CaVNiAs2 (space group I-4m2) by DFT-r2SCAN => D(E) averaged from about 0.2 eV below to about 0.2 eV above EF 0.424 states/eV per atom, spin polarization P close to the Fermi level 34.90 %, G_VRH 24.26 GPa, VRH Young's modulus 65.31 GPa, C11 144.9 GPa, C12 48.96 GPa
Sr2NiCuSb2 (space group P-6m2), biaxially strained by +2.4% in the (0001) plane, cell otherwise fixed by HISS+SOC => D(E) averaged from about 0.2 eV below to about 0.2 eV above EF 0.228 states/eV per atom, strain energy per atom 14.88 meV per atom, average in-plane stress (σxx + σyy)/2 (tensile > 0) 3.635 GPa